## MoVS4 [R3m]
rev-vdW-DF2 results
cell parameter a: 3.168 angstrom
c: 35.82 angstrom
ρ: 4.403 g/cm3
average nearest-neighbor distance: 2.379 angstrom

## Ti2VSn [P42/mmc]
r2SCAN results
cell parameter a: 5.149 angstrom
c: 5.212 angstrom
ρ: 6.378 g/cm3
average nearest-neighbor distance: 2.651 angstrom

## trigonal Fe₅Ge [P3̄m1], -1% equibiaxial strain in (112̄0)
PBEsol results
cell parameter a: 3.954 angstrom
c: 4.829 angstrom
ρ: 8.863 g/cm3
average nearest-neighbor distance: 2.387 angstrom
minimum first-shell coordination distance d_min of Fe: 2.374 angstrom
maximum first-shell bond length around iron: 2.856 angstrom

## orthorhombic AlAgY [Imm2]
r2SCAN results
cell parameter a: 4.590 angstrom
unit cell dimension b: 7.138 angstrom
c: 7.878 angstrom
ρ: 5.758 g/cm3
average nearest-neighbor distance: 2.808 angstrom
shortest interatomic distance involving Ag: 2.654 angstrom

## tetragonal Ti₃Ca₄O₁₀ [I4/mmm], under 10 GPa
HSE06 results
cell parameter a: 3.776 angstrom
c: 26.69 angstrom
ρ: 4.047 g/cm3
average nearest-neighbor distance: 2.015 angstrom
minimum first-shell coordination distance d_min of Ti: 1.888 angstrom
maximum first-shell bond length around titanium: 1.933 angstrom

## trigonal AlGa₇Te₂Se₆ [P3m1], under 4 GPa
HSE06+D3 results
cell parameter a: 3.756 angstrom
c: 30.88 angstrom
ρ: 5.476 g/cm3
average nearest-neighbor distance: 2.443 angstrom
minimum first-shell coordination distance d_min of Se: 2.429 angstrom
maximum first-shell bond length around selenium: 2.448 angstrom

## Fe2CoPt2Ni3 [Pmmm]
PBEsol results
cell parameter a: 3.602 angstrom
unit cell dimension b: 3.665 angstrom
c: 7.232 angstrom
ρ: 12.82 g/cm3
average nearest-neighbor distance: 2.549 angstrom
minimum first-shell coordination distance d_min of Pt: 2.550 angstrom

## tetragonal CoNbTa [P4/nbm]
r2SCAN results
cell parameter a: 6.077 angstrom
c: 9.977 angstrom
ρ: 12.00 g/cm3
average nearest-neighbor distance: 2.561 angstrom